Calculated properties

compound & space group & theory & low-frequency dielectric constant \\
\hline
calcium copper zinc phosphide Ca$_{2}$CuZn$_{2}$P$_{3}$ & P6$_{3}$/mmc & r2SCAN & 17.7 \\
Ca$_{5}$Se$_{4}$S & Immm & r2SCAN and r2SCAN+rVV10 & 10.8 \\
Mn$_{6}$OF$_{11}$ & Cm & r2SCAN+U and HSE06 & 8.1 \\
KMoP$_{2}$O$_{7}$ & P2$_{1}$/c & r2SCAN+U and HSE06 & 6.4 \\